HSE06 + spin-orbit coupling gives the GaN/InxGa1−xN (x = 0.125) heterojunction (substrate: In0.25Ga0.75N(0001)) a conduction band offset E_c(In0.125Ga0.875N) − E_c(GaN) of -0.253 eV, a calculated band gap of GaN of 2.83 eV and a calculated band gap of In0.125Ga0.875N of 2.59 eV.
HSE06 + spin-orbit coupling gives the Al0.75Ga0.25As0.9375P0.0625/In0.375Al0.625As0.125P0.875 heterojunction (substrate: GaAs(110)) a conduction band offset E_c(In0.375Al0.625As0.125P0.875) − E_c(Al0.75Ga0.25As0.9375P0.0625) of -0.124 eV, a valence band offset E_v(Al0.75Ga0.25As0.9375P0.0625) − E_v(In0.375Al0.625As0.125P0.875) of 0.281 eV, a calculated band gap of Al0.75Ga0.25As0.9375P0.0625 of 1.97 eV and a calculated band gap of In0.375Al0.625As0.125P0.875 of 2.13 eV.
HSE06 + spin-orbit coupling predicts that the ZnxMg1−xSe (x = 0.75)/ZnSe heterojunction (substrate: ZnSe(001)) has a conduction band offset E_c(ZnSe) − E_c(Zn0.75Mg0.25Se) of -0.0308 eV, a valence band offset E_v(Zn0.75Mg0.25Se) − E_v(ZnSe) of -0.189 eV, a calculated band gap of Zn0.75Mg0.25Se of 2.54 eV and a calculated band gap of ZnSe of 2.32 eV.
HSE06 + spin-orbit coupling gives the Ge/Al0.25Ga0.75As0.75P0.25 heterojunction (substrate: Ge(110)) (remark: this method failed a lab check: barrier for electrons) a conduction band offset E_c(Al0.25Ga0.75As0.75P0.25) − E_c(Ge) of 0.234 eV.
HSE06 + spin-orbit coupling gives the Si0.78125Ge0.125Sn0.09375/Si1−xGex (x = 0.75) heterojunction (substrate: Ge0.96875Sn0.03125(001)) a conduction band offset E_c(Si0.25Ge0.75) − E_c(Si0.78125Ge0.125Sn0.09375) of 0.376 eV, a valence band offset E_v(Si0.78125Ge0.125Sn0.09375) − E_v(Si0.25Ge0.75) of -0.214 eV, a calculated band gap of Si0.78125Ge0.125Sn0.09375 of 0.549 eV and a calculated band gap of Si0.25Ge0.75 of 0.710 eV.
HSE06 + spin-orbit coupling gives Ge/Zn0.125Mg0.875S on Ge(110) (remark: this method failed a lab check: barrier for electrons) a conduction band offset E_c(Zn0.125Mg0.875S) − E_c(Ge) of 0.434 eV.
a dielectric-dependent hybrid + spin-orbit coupling predicts that LaAl0.75Lu0.25O3/NaNb0.75Sb0.25O3 on SrTiO3(001) (remark: this method failed a lab check: barrier for electrons) has a conduction band offset E_c(NaNb0.75Sb0.25O3) − E_c(LaAl0.75Lu0.25O3) of -2.59 eV.
HSE06 + spin-orbit coupling predicts that the In0.875Al0.125As0.25P0.75/InAs heterojunction (substrate: InAs(001)) has a conduction band offset E_c(InAs) − E_c(In0.875Al0.125As0.25P0.75) of -0.500 eV, a valence band offset E_v(In0.875Al0.125As0.25P0.75) − E_v(InAs) of -0.176 eV, a calculated band gap of In0.875Al0.125As0.25P0.75 of 0.975 eV and a calculated band gap of InAs of 0.300 eV.
HSE06 + spin-orbit coupling gives the InAs/AlAs heterojunction (substrate: In0.9625Ga0.0375P(001)) a conduction band offset E_c(AlAs) − E_c(InAs) of 0.791 eV, a valence band offset E_v(InAs) − E_v(AlAs) of 0.557 eV, a calculated band gap of InAs of 0.317 eV and a calculated band gap of AlAs of 1.67 eV.
HSE06 + spin-orbit coupling predicts that the ZnxCd1−xSe (x = 0.5625)/Zn0.625Cd0.3125Mg0.0625Se heterojunction (substrate: Zn0.875Cd0.125Se(001)) has a conduction band offset E_c(Zn0.625Cd0.3125Mg0.0625Se) − E_c(Zn0.5625Cd0.4375Se) of 0.136 eV, a valence band offset E_v(Zn0.5625Cd0.4375Se) − E_v(Zn0.625Cd0.3125Mg0.0625Se) of 0.0638 eV, a calculated band gap of Zn0.5625Cd0.4375Se of 1.78 eV and a calculated band gap of Zn0.625Cd0.3125Mg0.0625Se of 1.98 eV.
HSE06 + spin-orbit coupling gives the AlN/In0.1875Al0.375Ga0.4375N heterojunction (substrate: GaN(0001)) a conduction band offset E_c(In0.1875Al0.375Ga0.4375N) − E_c(AlN) of -1.48 eV, a calculated band gap of AlN of 5.08 eV and a calculated band gap of In0.1875Al0.375Ga0.4375N of 3.20 eV.
HSE06 + spin-orbit coupling gives the GaAs1−xPx (x = 0.875)/GaAs heterojunction (substrate: GaAs(001)) a conduction band offset E_c(GaAs) − E_c(GaAs0.125P0.875) of -0.0832 eV, a valence band offset E_v(GaAs0.125P0.875) − E_v(GaAs) of -0.227 eV, a calculated band gap of GaAs0.125P0.875 of 1.61 eV and a calculated band gap of GaAs of 1.30 eV.
HSE06 + spin-orbit coupling predicts that the Ge/Ge1−xSnx (x = 0.09375) heterojunction (substrate: Ge(001)) has a conduction band offset E_c(Ge0.90625Sn0.09375) − E_c(Ge) of -0.0601 eV, a valence band offset E_v(Ge) − E_v(Ge0.90625Sn0.09375) of -0.197 eV, a calculated band gap of Ge of 0.716 eV and a calculated band gap of Ge0.90625Sn0.09375 of 0.459 eV.
HSE06 + spin-orbit coupling predicts that In0.0625Al0.1875Ga0.75N/Al0.0625Ga0.9375N on GaN(0001) has a conduction band offset E_c(Al0.0625Ga0.9375N) − E_c(In0.0625Al0.1875Ga0.75N) of 0.0346 eV, a calculated band gap of In0.0625Al0.1875Ga0.75N of 3.31 eV and a calculated band gap of Al0.0625Ga0.9375N of 3.35 eV.
HSE06 + spin-orbit coupling gives the Hg0.25Zn0.1875Cd0.5625Se/Zn0.375Cd0.25Mg0.375S0.1875Se0.8125 heterojunction (substrate: InP(001)) a conduction band offset E_c(Zn0.375Cd0.25Mg0.375S0.1875Se0.8125) − E_c(Hg0.25Zn0.1875Cd0.5625Se) of 0.942 eV, a valence band offset E_v(Hg0.25Zn0.1875Cd0.5625Se) − E_v(Zn0.375Cd0.25Mg0.375S0.1875Se0.8125) of 0.511 eV, a calculated band gap of Hg0.25Zn0.1875Cd0.5625Se of 0.990 eV and a calculated band gap of Zn0.375Cd0.25Mg0.375S0.1875Se0.8125 of 2.44 eV.
HSE06 + spin-orbit coupling gives the Zn0.625Cd0.375S0.4375Se0.5625/Zn0.625Cd0.375S0.4375Se0.375Te0.1875 heterojunction (substrate: Zn0.625Cd0.375S0.4375Se0.375Te0.1875(001)) a conduction band offset E_c(Zn0.625Cd0.375S0.4375Se0.375Te0.1875) − E_c(Zn0.625Cd0.375S0.4375Se0.5625) of 0.0664 eV, a valence band offset E_v(Zn0.625Cd0.375S0.4375Se0.5625) − E_v(Zn0.625Cd0.375S0.4375Se0.375Te0.1875) of -0.343 eV, a calculated band gap of Zn0.625Cd0.375S0.4375Se0.5625 of 2.10 eV and a calculated band gap of Zn0.625Cd0.375S0.4375Se0.375Te0.1875 of 1.82 eV.